surface reaction MoO2Cl2_ads → MoO2Cl_ads + Cl_ads on Mo(110) with 5.3 × 10¹⁴ cm⁻² of preadsorbed Cl, cell cross-section 1.12 nm^2 by harmonic transition-state theory on r2SCAN+rVV10//rev-vdW-DF2 (remark: the same calculation in rev-vdW-DF2 missed its lab check on clean surfaces' barriers; the layer rearranges into a higher form than its reference, and a lower one may exist; may be too fast, as any rise to the separated fragments isn't counted) → decadic logarithm of the reactive sticking coefficient at 300 °C in the absence of blocking by the layer 0.0